compound & symmetry & system & method & calculated E$_{gap}$ (HOMO-LUMO) [eV] \\
\hline
Mo1 S2 Te2 W1 & P$\bar{6}$m2 & P substituting for S, under -1.6% of biaxial strain in the (0001) plane (on the ordered crystal's own axes), 1 in 8 & HSE06 hybrid DFT & 0.000 \\